Calculated properties

When a substitutional nitrogen impurity at the oxygen site (next to 1 Ru and 2 W) in RuWO5 (No. 38) (with 20% nitrogen and -0.75% equibiaxial strain parallel to (100) in the ordered crystal's frame) is calculated with OFR2, the density of states within about 0.4 eV of the Fermi energy is 0.452 states/eV per atom.
We ran r²SCAN on a substitutional antimony impurity at the germanium site in HfRu2Ge (No. 225) (1 of 8 replaced) and found that its substitutional energy is 1.10 eV.
We ran HLE16 on the (001) facet of Tl2ReCl2Br4 (No. 12) (thickness t = 17.7 Å) (remark: not the ground state) and found that its computed band gap is 1.99 eV.
We ran GGA-PBEsol on BaMgCu (No. 129) (remark: without LO-TO splitting) and found that its top zone-centre optical mode is 261 cm-1.
We ran HSE on the (001) facet of LiVSi2O6 (No. 15) (thickness t = 9.9 Å) and found that its computed band gap is 2.58 eV.
We ran HSE12 on Co2Pt3NiAu2 (P-1) and found that its density of states within about 0.4 eV of the Fermi energy is 0.265 states/eV per atom, its spin polarization around the Fermi energy is -13.74 % and its largest single-site spin moment (m_max) is 2.345 μB.
We ran HSE on Ti2PdSi2 (No. 127) and found that its density of states within about 0.2 eV of the Fermi energy is 0.341 states/eV per atom.
When the (100) facet of Pt8Al (No. 139) (thickness t = 4.1 Å) is calculated with r²SCAN, the density of states within about 0.2 eV of the Fermi energy is 1.808 states/eV per atom.
We ran r²SCAN+D3(BJ)-ATM on a substitutional yttrium impurity at the magnesium site (6-fold site) in Mg3Nb6O11 (No. 164) (1 of 6 replaced) and found that its substitutional energy is -0.22 eV.
We ran HISS on a neutral Au-on-Ga antisite (5-fold site) in Sr2ScAu4Ga3 (P-4m2) (30-atom cell) and found that its density of states within about 0.4 eV of the Fermi energy is 0.402 states/eV per atom.
When Ru2B3C (Fmm2) is calculated with DFT-LDA, the density of states within about 0.4 eV of the Fermi energy is 0.437 states/eV per atom.
We ran r²SCAN+rVV10 on Sn2Te3 (No. 166) and found that its unit cell dimension a is 4.225 Å and its cell length c is 30.80 Å.